Simulation summary

Crystal, Symmetry, System, Functional, Remark, Result
Sc₂AsSe, "R3̄m, No. 166", -, r2SCAN+SOC, -, calculated electronic band gap 0.00 eV
Ba₂LaRuO₆, "P1̄, No. 2", -, PBEsol+DMFT, not the ground state, long-time d-shell moment in the paramagnet (maximum over sites) 2.407 Bohr magnetons; largest instantaneous d-shell magnetic moment 2.717 Bohr magnetons
Ta₄VMn₅, "P4/mmm, No. 123", -, r2SCAN+rVV10, -, enthalpy of formation -0.16 eV/atom
Hf3Rh4Pt, P4/mmm, -, r2SCAN-L, -, mean density of states in a window of roughly ±0.4 eV centred on EF 0.406 states/eV per atom
SrLaCuSe3, P21/m, "(010) surface, 6.2 Å film", SG4, -, valence band maximum below the vacuum level 4.19 eV
ZrAuCu(112̄0) surface, "P6̄m2, No. 187", 6.7 Å film, HISS, -, calculated electronic band gap 0.00 eV
Ti₆ZnAs₂(101̄0) surface, "P6̄2m, No. 189", 17.8 Å film, PBEsol, -, specific surface energy 2.13 J/m²
ZnCdSn₂As₄, "P1, No. 1", -, r2SCAN, -, calculated density 5.541 g cm⁻³; nearest-neighbor distance averaged over all atoms 2.540 Å; a-axis length 7.312 Å; cell length b 7.319 Å; length of lattice vector c 13.40 Å; mean interatomic distance between tin and its 4 nearest neighbouring atoms 2.625 Å
NbAu2, P6/mmm, -, r2SCAN+SOC, -, mean density of states in a window of roughly ±0.4 eV centred on EF 0.347 states/eV per atom
Ga₄N₃As, "Cm, No. 8", "Pb at the Ga position (next to 3 N), 1 in 16", r2SCAN, -, a-axis length 12.62 Å; cell length b 3.443 Å; length of lattice vector c 5.898 Å; average bond length at the dopant site (3 nearest neighbors) 2.272 Å; ΔV_atom/V_atom 3.282 %
CuIn(100) surface, "I4/m, No. 87", 9.4 Å film, r2SCAN+SOC, -, mean density of states in a window of roughly ±0.2 eV centred on EF 0.456 states/eV per atom
Zn₄SSe₂Te, "R3m, No. 160", -, rev-vdW-DF2, doubtful: the gap is so narrow that the bands may be inverted, direction-averaged hole mass mh (harmonic mean) 0.186 m0